Simulation summary

orthorhombic VSr<sub>2</sub>O<sub>4</sub>Br (space group Pbcm) / r2SCAN / magnetic moment: 0.00 μB per atom
monoclinic RuGaO<sub>4</sub> (space group P2<sub>1</sub>/c) / r2SCAN / magnetic moment: 0.00 μB per atom
triclinic Ga<sub>8</sub>Zn<sub>15</sub>CdO<sub>16</sub>N<sub>8</sub> (space group P1) / B3LYP / magnetic moment: 0.00 μB per atom
trigonal GaMn<sub>3</sub>Cr<sub>2</sub> (space group P-3m1) / r2SCAN / magnetic moment: 0.78 μB per atom
rhombohedral Ni<sub>3</sub>Li<sub>2</sub>Sb<sub>2</sub> (space group R3m) / r2SCAN+rVV10 / magnetic moment: 0.00 μB per atom
monoclinic HgCu<sub>2</sub>GeTe<sub>3</sub>S (space group Cm) / r2SCAN+rVV10 / magnetic moment: 0.00 μB per atom
tetragonal Al<sub>4</sub>Mn (space group I4/m) / r2SCAN / magnetic moment: 0.00 μB per atom
hexagonal thallium (space group P6<sub>3</sub>/mmc) / r2SCAN+rVV10 / magnetic moment: 0.00 μB per atom
monoclinic CuSi<sub>23</sub>O<sub>48</sub> (space group C2) / r2SCAN (remark: the magnetic order is undecided) / magnetic moment: 0.04 μB per atom
cubic indium disilicate (space group Fd-3m) / r2SCAN / magnetic moment: 0.00 μB per atom
3R-ScAgO<sub>2</sub> / r2SCAN / magnetic moment: 0.00 μB per atom
Bi2W3O10(TeO3)2 (space group C2/c) / r2SCAN+rVV10 / magnetic moment: 0.00 μB per atom
monoclinic WCr<sub>7</sub>Mg<sub>16</sub>N<sub>24</sub> (space group Pm) / r2SCAN (remark: the magnetic order is undecided) / magnetic moment: 0.17 μB per atom
orthorhombic Mo<sub>8</sub>Ga<sub>15</sub>SbO<sub>48</sub> (space group Fmm2) / r2SCANh (remark: the magnetic order is undecided) / magnetic moment: 0.00 μB per atom
tetragonal WZn<sub>8</sub>Mg<sub>23</sub>Te<sub>32</sub> (space group P-42m) / r2SCAN+rVV10 / magnetic moment: 0.00 μB per atom
orthorhombic NbLu<sub>3</sub>O<sub>7</sub> (space group C222<sub>1</sub>) / r2SCAN / magnetic moment: 0.00 μB per atom
orthorhombic PbHf<sub>3</sub>N (space group Cmcm) / r2SCAN / magnetic moment: 0.00 μB per atom
orthorhombic Cs<sub>2</sub>Se<sub>2</sub> (space group Immm) / r2SCAN+rVV10 / magnetic moment: 0.00 μB per atom
orthorhombic cesium chlorochromate (space group Pnma) / r2SCAN+rVV10 / magnetic moment: 0.00 μB per atom
SbAsTe3 (space group Cmc21) / rev-vdW-DF2 / magnetic moment: 0.00 μB per atom
cubic Ga<sub>3</sub>InAs<sub>4</sub> (space group P-43m) / HSE06+D3 / magnetic moment: 0.00 μB per atom
orthorhombic GaNi<sub>2</sub>Ce (space group Pmma) / r2SCAN+rVV10 / magnetic moment: 0.15 μB per atom
TiCo2Be (space group Fm-3m) / r2SCAN / magnetic moment: 0.00 μB per atom
monoclinic Mg<sub>2</sub>BaO<sub>3</sub> (space group C2/m) / r2SCAN / magnetic moment: 0.00 μB per atom